With RPBE, we obtain for a Cu_Co substitutional defect at the Σ5 (310)[001] symmetric tilt GB in CoSi2 (fluorite) (1 solute atom per 0.89 nm²) (remark: not checked against measurements) a solute binding energy at the most stable site relative to a substitutional site in bulk CoSi2, negative if bound of -0.74 eV.